{"formula": "N4 Nb1 Sc2 Ta1", "sg": "P6̄m2, #187", "xc": "PET-MAD-S 1.6 (machine-learned potential)", "elastic tensor component C44 [GPa]": 184.2, "ν_H": 0.201, "isotropic aggregate V_P [km/s]": 7.837, "v_t (polycrystal) [km/s]": 4.793, "Debye characteristic temperature from elastic data [K]": 713.8}
{"formula": "(010)-oriented beta-platinous iodide surface", "case": "film thickness 17.0 Å", "xc": "RPBE", "ionization potential (IP) [eV]": 5.39}